First-principles data

a-InGaZnO₄ (cooling rate 3 K/ps), metal with a share of the trapped electrons at an O vacancy holding one H (charge -1; with two electrons trapped on metals) by r²SCAN ΔSCF (remark: not checked against measurements; a learned potential made the glass; most sites may ionize in a larger cell; most sites are probably less stable than at charge +1) → scatter (1σ) of the core-level Zn 2p binding-energy shift (over 6 sites where that is Zn) 0.22 eV